Within r²SCAN+rVV10, the band of the rock of CH2 bonded to C and Zn (mixed with the rock of CH3 bonded to C; one mode per cell) at the reacting site after the step O-H* + ZnEt2 → O-ZnEt* + C2H6 on amorphous InGaZnO4 with 6.9 OH per nm² (1.2 nm² cell) (remark: such values missed their lab check in r2SCAN+rVV10; one small patch, and a learned potential made the glass; noisy force constants; the product may have lower forms) is found to have a vibrational frequency in the harmonic approximation of 635 1/cm and a harmonic wavenumber after deuteration (H → D) of 483 1/cm.